First-principles data

* RuCoAl in Cmcm: DFT-LDA density of states within about 0.2 eV of the Fermi level 1.057 states/eV per atom, spin polarisation near the Fermi level -11.78 %, largest spin moment on one atom 1.371 μB
* Mg$_6$GaSb in P$\bar{6}$m2, hexagonal: rev-vdW-DF2 density of states within about 0.2 eV of the Fermi level 0.401 states/eV per atom
* ordered PdSi$_{0.5}$Ge$_{0.5}$ in P2$_1$, monoclinic, -3% uniaxial strain along [010], other dimensions held: DFT (r2SCAN) (remark: doubtful: it relaxed to a cell whose proportions differ from the given one's by over 8%) density of states within about 0.2 eV of the Fermi level 0.255 states/eV per atom, energy relative to the unstrained cell 12.41 meV/atom, uniaxial stress, positive in tension -8.588 GPa
* Si$_3$CGe$_2$ in P3m1, trigonal, -3% biaxial strain in the (0001) plane: DFT (PBE) density of states within about 0.2 eV of the Fermi level 0.209 states/eV per atom